Compound & System & Method & Remark & Result \\
\hline
amorphous In-Ga-Zn oxide (In:Ga:Zn = 2:1:3) & O atom (bonded to 1 In, 1 Ga and 1 Zn; 3.88 Å from the defect) at an O vacancy holding one H (charge +1; as H on metal; the missing O was bonded to 1 In and 2 Zn; nearest metals Zn at 1.8 Å, In at 2.0 Å, Zn at 2.6 Å, Zn at 3.4 Å and Zn at 3.4 Å) & HSE06 on r2SCAN geometries & such values missed their lab check; a learned potential made the glass & oxygen-17 quadrupolar coupling C_Q 5.09 MHz \\
amorphous Ga-Zn-O with Ga:Zn = 5:1 & O atom (bonded to 3 Ga at 1.85 to 2.06 Å), defect-free, quenched sample 5 & DFT (r2SCAN) & such values missed their lab check; a learned potential made the glass & oxygen-17 quadrupolar coupling C_Q 4.91 MHz; quadrupolar asymmetry parameter η$_Q$ 0.88 \\
amorphous In-Ga-Zn oxide (In:Ga:Zn = 4:1:1) & O atom (bonded to 3 In and 1 Zn; 2.73 Å from the defect) at an O vacancy holding one H (charge +1; as H on metal; the missing O was bonded to 3 In and 1 Zn; nearest metals In at 2.2 Å, In at 2.3 Å, Zn at 2.5 Å, In at 2.6 Å and Ga at 3.3 Å) & HSE06 on r2SCAN geometries & such values missed their lab check; a learned potential made the glass & oxygen-17 quadrupolar coupling C_Q 2.47 MHz \\
amorphous phase of In-Ga-Zn-O with 5:1:6 cation stoichiometry & O atom (bonded to 1 In and 3 Zn; 3.91 Å from the defect) at an O vacancy (charge 0; the missing O was bonded to 3 In and 1 Zn; nearest metals Zn at 1.6 Å, In at 2.1 Å, In at 2.3 Å, In at 2.8 Å and In at 2.9 Å) & DFT (r2SCAN) & such values missed their lab check; a learned potential made the glass & oxygen-17 quadrupolar coupling C_Q -1.45 MHz; quadrupolar asymmetry parameter η$_Q$ 0.74 \\
amorphous phase of In-Ga-Zn-O with 2:1:2 cation stoichiometry & O atom (bonded to 2 In and 1 Zn; 1.71 Å from the defect) at interstitial H (charge -1; as a hydroxyl; nearest metals Zn at 2.5 Å, In at 2.7 Å, In at 2.8 Å, In at 3.0 Å and Zn at 3.1 Å) & DFT (r2SCAN) & such values missed their lab check; a learned potential made the glass; metals trap two of the electrons, and in HSE06 such forms are almost never as stable as charge +1; includes a lasting rearrangement of the glass & oxygen-17 quadrupolar coupling C_Q 4.28 MHz; quadrupolar asymmetry parameter η$_Q$ 0.88 \\
amorphous Ga-Zn-O with Ga:Zn = 1:5 & O atom (bonded to 4 Zn; 2.49 Å from the defect) at an O vacancy holding one H (charge -1; as H on metal; the missing O was bonded to 1 Ga and 2 Zn; nearest metals Ga at 1.5 Å, Zn at 1.5 Å, Zn at 1.9 Å, Zn at 3.1 Å and Zn at 3.2 Å) & HSE06 on r2SCAN geometries & such values missed their lab check; a learned potential made the glass; it may ionize in a larger cell; metals trap two of the electrons, and in HSE06 such forms are almost never as stable as charge +1 & oxygen-17 quadrupolar coupling C_Q 2.22 MHz \\
amorphous In-Ga oxide (In:Ga = 3:1) & O atom (bonded to 3 In and 1 Ga; 2.80 Å from the defect) at an O vacancy (charge 0; the missing O was bonded to 3 In and 1 Ga; nearest metals In at 1.5 Å, In at 2.4 Å, Ga at 2.5 Å, In at 2.6 Å and In at 2.8 Å) & HSE06 on r2SCAN geometries & such values missed their lab check; a learned potential made the glass; it may ionize in a larger cell; includes a lasting rearrangement of the glass; the sign means little, as η is near 1 & oxygen-17 quadrupolar coupling C_Q -2.83 MHz \\
amorphous phase of In-Ga-Zn-O with 1:2:1 cation stoichiometry & O atom (bonded to 3 Ga at 1.82 to 2.08 Å), defect-free, quenched sample 6 & DFT (r2SCAN) & such values missed their lab check; a learned potential made the glass & oxygen-17 quadrupolar coupling C_Q 5.16 MHz; quadrupolar asymmetry parameter η$_Q$ 0.71 \\
amorphous phase of In-Ga-Zn-O with 10:1:1 cation stoichiometry & O atom (bonded to 4 In at 2.15 to 2.24 Å), defect-free, quenched sample 5 & HSE06 on r2SCAN geometries & such values missed their lab check; a learned potential made the glass & oxygen-17 quadrupolar coupling C_Q -1.26 MHz \\
amorphous In-Zn oxide (In:Zn = 1:2) & O atom (bonded to 2 In and 2 Zn; 3.95 Å from the defect) at an O vacancy (charge +2; the missing O was bonded to 1 In and 3 Zn; nearest metals Zn at 1.6 Å, Zn at 2.2 Å, Zn at 2.2 Å, In at 3.2 Å and In at 3.3 Å) & LAK on r2SCAN geometries & such values missed their lab check; a learned potential made the glass; includes a lasting rearrangement of the glass & oxygen-17 quadrupolar coupling C_Q -1.56 MHz \\
a-InGaZnO$_4$ (cooling rate 270 K/ps) & O atom (bonded to 1 Ga and 2 Zn; to 2 Ga and 2 Zn without the defect; 3.58 Å from the defect) at interstitial H (charge +1; as a hydroxyl; nearest metals Ga at 2.4 Å, Zn at 2.5 Å, Ga at 3.2 Å, Ga at 3.3 Å and In at 3.4 Å) & HSE06 on r2SCAN geometries & such values missed their lab check; a learned potential made the glass & oxygen-17 quadrupolar coupling C_Q -4.71 MHz \\
amorphous phase of In-Ga-Zn-O with 1:3:2 cation stoichiometry & O atom (bonded to 1 In, 1 Ga and 1 Zn; 3.87 Å from the defect) at an O vacancy (charge 0; the missing O was bonded to 2 Ga and 2 Zn; nearest metals Zn at 1.5 Å, Ga at 1.5 Å, Zn at 2.3 Å, Ga at 2.3 Å and Ga at 3.5 Å) & DFT (r2SCAN) & such values missed their lab check; a learned potential made the glass & oxygen-17 quadrupolar coupling C_Q 6.69 MHz; quadrupolar asymmetry parameter η$_Q$ 0.25 \\
amorphous In-Ga-Zn oxide (In:Ga:Zn = 3:2:1) & O atom (bonded to 2 In and 1 Ga; 2.78 Å from the defect) at interstitial H (charge -1; as a hydroxyl; nearest metals Ga at 2.4 Å, In at 2.8 Å, In at 3.0 Å, In at 3.2 Å and Ga at 3.2 Å) & LAK on r2SCAN geometries & such values missed their lab check; a learned potential made the glass; it may ionize in a larger cell; metals trap two of the electrons, and in HSE06 such forms are almost never as stable as charge +1; includes a lasting rearrangement of the glass & oxygen-17 quadrupolar coupling C_Q 5.32 MHz \\
amorphous In-Zn-O with In:Zn = 2:1 & O atom (bonded to 3 In and 1 Zn; 3.60 Å from the defect) at an O vacancy holding one H (charge +1; as H on metal; the missing O was bonded to 3 In; nearest metals In at 1.7 Å, In at 2.0 Å, In at 3.3 Å, Zn at 3.5 Å and In at 3.6 Å) & LAK on r2SCAN geometries & such values missed their lab check; a learned potential made the glass; includes a lasting rearrangement of the glass & oxygen-17 quadrupolar coupling C_Q -2.27 MHz \\
amorphous In-Ga-O with In:Ga = 1:5 & O atom (neighbours Ga at 1.82 Å (which has 4 O), Ga at 1.97 Å (4 O), In at 2.10 Å (5 O); 2.28 Å from the defect) at an O vacancy (charge +2; the missing O was bonded to 1 In and 2 Ga; nearest metals Ga at 2.2 Å, In at 2.3 Å, Ga at 2.7 Å, Ga at 2.9 Å and Ga at 3.3 Å) & LAK on r2SCAN geometries & such values missed their lab check; a learned potential made the glass & oxygen-17 quadrupolar coupling C_Q 6.75 MHz; quadrupolar asymmetry parameter η$_Q$ 0.24 \\
amorphous In-Zn oxide (In:Zn = 5:1) & O atom (bonded to 4 In; 2.84 Å from the defect) at an O vacancy (charge +2; the missing O was bonded to 4 In; nearest metals In at 1.8 Å, In at 2.4 Å, In at 2.9 Å, In at 3.0 Å and Zn at 3.2 Å) & HSE06 on r2SCAN geometries & such values missed their lab check; a learned potential made the glass & oxygen-17 quadrupolar coupling C_Q -2.61 MHz \\